Computed values

HSE06 gives SrRu2S4O2 in C2, No. 5 ((001) in-plane biaxial strain of +1%) a computed electronic band gap of 0.00 eV.
PBEsol predicts that MoMnIrNi in Pmmm, No. 47 (remark: doubtful) has a frequency of the lowest Γ-point optical mode (negative values denote imaginary frequencies) of 138.3 1/cm.